Computed values

Calculations on an O atom (bonded to 3 In; 2.91 Å from the defect) at an O vacancy (charge 0; the missing O was bonded to 2 In, 1 Ga and 1 Zn; nearest metals Ga at 1.6 Å, In at 1.9 Å, Zn at 2.0 Å, In at 2.3 Å and In at 3.6 Å) in a-InGaZnO₄ (cooling rate 270 K/ps) with LAK on r2SCAN geometries (remark: such values missed their lab check; a learned potential made the glass) yield a ¹⁷O quadrupole coupling C_Q (eQV_zz/h) of 3.57 MHz.